Computed values

| formula | symmetry | theory | remark | top zone-centre optical mode [cm-1] |
|---|---|---|---|---|
| Cu4PtNb | F-43m | PET-MAD-S 1.6 (machine-learned potential) | without LO-TO splitting | 383 |
| ZnHg2Se3 | P-3m1 | PET-OMAD-S (machine-learned potential) | without LO-TO splitting | 152 |